| crystal | case | functional | remark | transition level above valence band of 4H-SiC (+1/0) [eV] |
|---|---|---|---|---|
| H interstitial near the nitrided SiO2/4H-SiC interface on the polar faces | 1.2 Å into the amorphous SiO2 from interface 2, the C face, (000-1), of 4H-SiC against nitrided SiO2, bonded to 1 N at charge +1, bonded to 1 O at charge -1 | HISS | one site in one model; a metastable level in HSE06; the H stays a proton, with its electrons on the stack's own atoms; its depth differs with its charge; the same calculation in HSE06 missed its lab check | 2.65 |